r²SCAN gives the (11-20) face of tantalum niobium indium carbide (TaNbInC) (No. 187) (thickness t = 6.3 Å) a surface energy γ of 2.32 J m⁻².
GGA-PBEsol gives CuFe3Sb4Te4 (No. 6) (remark: not the ground state) a net spin moment of 0.58 Bohr magnetons per atom.
HSE06 predicts that ReSeTe (No. 216) (remark: doubtful: it includes the strain energy of another functional's geometry) has a ΔEf of -0.35 eV per atom.
PET-OMat-S (machine-learned potential) predicts that Mg2La8In (C2/m) has an average volume per atom of 34.3 A^3/atom.
PET-OMAD-S (machine-learned potential) predicts that lithium strontium phosphide (LiSrP) (No. 62) has a ΔEf of -1.01 eV per atom.
PBEsol+DMFT predicts that thallium manganese tin telluride (Tl2MnSnTe4) (No. 121) (remark: not the ground state) has a maximum dynamically screened moment of a d shell in the paramagnetic state of 4.812 μB and a largest equal-time local magnetic moment of any d shell of 4.832 μB.
LDA predicts that a Si dopant on a P site (SiP) in In7P3As4 (No. 146) (site fraction 1/6) (remark: doubtful) has a net μ_spin per cell of 0.193 μB and a highest spin magnetic moment among all atomic sites of 0.015 μB.
PET-MAD-S 1.6 (machine-learned potential) predicts that Zn3Ti9CN2 (No. 164) has a Hill shear modulus of 54.67 GPa, a polycrystalline Young's modulus (Hill) of 146.6 GPa, a highest phonon frequency at q = 0 for the cell used in the calculation of 736.8 cm-1, a ΔE_mix vs. Pm-3m Ti3ZnN and Pm-3m Ti3ZnC of -4.408 meV per atom, a ν_VRH of 0.341 and a speed of sound (longitudinal, polycrystalline) of 6.497 km s⁻¹.
r²SCAN gives the (0 0 1) face of intermetallic WPd4 (No. 87) (thickness t = 5.7 Å) a surface energy γ of 2.25 J m⁻².
PET-OMat-S (machine-learned potential) predicts that a neutral missing N atom (VN) (next to 6 Zr) in hafnium zirconium nitride (HfZr3N4) (No. 187) (32-atom simulation cell, with respect to the elemental phases) has a formation energy E_f of 3.46 eV.
HSE06 predicts that the (10-10) face of TiPo (No. 194) (thickness t = 6.4 Å) (remark: doubtful: it includes the strain energy of another functional's geometry) has a surface energy γ of -0.11 J m⁻².
LDA predicts that a neutral As-on-P antisite defect (AsP) in Ga3InPAs3 (No. 160) (32-atom simulation cell, with respect to the elemental phases) (remark: doubtful: it includes the strain energy of another functional's geometry) has a formation energy E_f of -0.08 eV.
GGA-PBEsol gives a neutral missing Y atom (VY) in intermetallic YAu6Al (No. 12) (supercell size: 32 atoms) a near-Fermi-level density of states (DOS, window half-width ≈ 0.4 eV) of 0.316 states/eV per atom.
HLE17 predicts that a neutral native O interstitial (O_i) in MnAc2O2Se2 (No. 2) (supercell size: 28 atoms) has a net μ_spin per cell of 0.006 μB and a highest spin magnetic moment among all atomic sites of 4.534 μB.
GGA-PBEsol predicts that the (100) surface of Cd2HgS3 (Cmc21) (18.6 Å film) has an ionisation energy of 5.77 eV.
BLYP predicts that a neutral In-on-Al antisite defect (InAl) (site 1 of 2) in yttrium indium aluminum nitride (Y2In3Al3N8) (No. 81) (32-atom simulation cell, with respect to the elemental phases) (remark: doubtful: it includes the strain energy of another functional's geometry) has a formation energy E_f of 4.04 eV.